Computed values

Calculations on orthorhombic RbNaCuI3 [Cmcm] with r2SCAN+rVV10 yield a density of 4.49 g/cm^3, a decomposition energy ΔEd (compound minus competing phases) of 10 meV per atom and a cohesive energy of the solid of 2.86 eV per atom. Calculations on β-SnF2 [P212121] with r2SCAN+rVV10 yield a highest Γ-point phonon frequency without LO–TO splitting of 450 1/cm, a phonon frequency ω of the strongest Raman-active mode with 120 < ω < 400 cm⁻¹ of 363 1/cm, a scattering efficiency S of the strongest band at Raman shifts from 120 to 400 cm⁻¹ of 108.4 10⁻⁹ per cm and steradian, a total Raman efficiency S_tot in the 120–400 cm⁻¹ window without LO lines of 161.6 10⁻⁹ per cm and steradian and an area of the most intense Raman band in the 120–400 cm⁻¹ range as a percentage of the full-spectrum area of 26 %. Calculations on orthorhombic molybdenum dioxydibromide [Fmm2] with optB86b-vdW yield an average volume per atom of 23 Å^3/atom. With r2SCAN, we obtain for triclinic SnS8F2 [P1] an average volume per atom of 25 Å^3/atom. With rev-vdW-DF2, we obtain for tetragonal LiBiOBr2 [P4/nmm] a density of 5.90 g/cm^3 and a decomposition energy ΔEd (compound minus competing phases) of 50 meV per atom. Calculations on monoclinic Hf3TaN5 [Cm] with r2SCAN yield a total magnetic moment per atom of 0.0 μ_B/atom. With r2SCAN+rVV10, we obtain for tetragonal sodium tetrathioantimonate a density of 2.92 g/cm^3, a decomposition energy ΔEd (compound minus competing phases) of -20 meV per atom and a cohesive energy of the solid of 3.26 eV per atom. With r2SCAN, we obtain for cubic LiPdTe [F-43m] a phonon-limited resistivity at 300 K along the most conductive direction (r2SCAN) of 19.95 uOhm cm.